- initially unpassivated iridium (100) surface with fluorine adsorbed to an areal density of 3.4 atoms/nm², reaction F(g) → F(surface), 1.18 nm² surface cell: RPBE//r2SCAN+rVV10 (remark: r2SCAN+rVV10 missed its lab check) mean reaction energy (from zero up to this coverage) -3.36 eV
- Br/Si(111), coverage 10.4 Br nm⁻², adsorbed on the clean 2×2 adatom/rest-atom reconstruction, reaction HBr(g) → Br(surface) + 1/2 H2(g), 1.53 nm² surface cell: RPBE//r2SCAN+rVV10 (remark: r2SCAN+rVV10 missed its lab check on metals; a rebuilt layer, which a real surface needn't reach) mean reaction energy (from zero up to this coverage) -1.00 eV